Calculated properties

Formula & System & Functional & Remark & Result \\
\hline
gaseous Al(CF3)Cl2 & name: dichloro(trifluoromethyl)aluminium & r2SCAN-D4//ωB97X-D3(BJ) & - & adiabatic ionization energy 10.24 eV \\
gaseous ZrCl(OH) & name: chloro(hydroxo)zirconium & r2SCAN-D4//ωB97X-D3(BJ) & not checked against measurements; a ground state's spin is unsure & adiabatic ionization energy 6.67 eV; vertical electron affinity 0.77 eV; adiabatic electron affinity 0.85 eV \\
gaseous GaHEt2 & name: diethylhydridogallium & ωB97M-V//ωB97X-D3(BJ) & not checked against measurements & adiabatic ionization energy 8.30 eV \\
gaseous CoCp(CO) & name: carbonyl(cyclopentadienyl)cobalt & B2GP-PLYP-D3(BJ)//ωB97X-D3(BJ) & this method's mean absolute error is over its lab check's limit; a ground state's spin is unsure & adiabatic ionization energy 7.75 eV \\
gaseous SbMe(NCO) & name: (isocyanato)(methyl)antimony & ωB97M-V//ωB97X-D3(BJ) & not checked against measurements & adiabatic ionization energy 7.76 eV \\
gaseous GaH2F & name: fluorodihydridogallium & ωB97M-V//ωB97X-D3(BJ) & not checked against measurements & adiabatic ionization energy (the cation is rearranged) 9.29 eV; adiabatic electron affinity 0.45 eV; anion vertical detachment energy 1.36 eV \\
gaseous H3PO4 & name: phosphoric acid & r2SCAN-D4//ωB97X-D3(BJ) & not checked against measurements & adiabatic ionization energy 10.28 eV \\
gaseous YCl2(OH2) & name: aquadichloroyttrium & ωB97M-V//ωB97X-D3(BJ) & not checked against measurements & adiabatic ionization energy 5.63 eV \\